First-principles data

Q: What does DFT-r2SCAN give for Fe6Sc12Sb (space group Im-3, #204)?
A: The occupation n_5p per Sb atom is 4.1 and the band center ε_5p − E_F of occupied Sb states is -3.52 eV.

Q: What does DFT-r2SCAN give for Ga4Cu3La2Ge (space group P-4m2, #115)?
A: The occupation n_5d per La atom is 2.2, the band center ε_5d − E_F of occupied La states is -2.42 eV, the occupation n_4f per La atom is 0.2, the band center ε_4f − E_F of occupied La states is -1.76 eV, the occupation n_3d per Cu atom is 9.7 and the band center ε_3d − E_F of occupied Cu states is -3.31 eV.